[DFT-r2SCAN] InGaZnO4 (amorphous, low density, 5.53 g/cm³), O atom (bonded to 1 In, 1 Ga and 2 Zn; 3.78 Å from the defect) at interstitial H (charge +1; as a hydroxyl; nearest metals Zn at 2.4 Å, Zn at 2.5 Å, Zn at 2.7 Å, In at 3.1 Å and Ga at 3.4 Å) (remark: such values missed their lab check; a learned potential made the glass; includes a lasting rearrangement of the glass; the sign means little, as η is near 1): NQCC C_Q for ¹⁷O = -3.01 MHz, quadrupolar asymmetry parameter ηQ = 0.94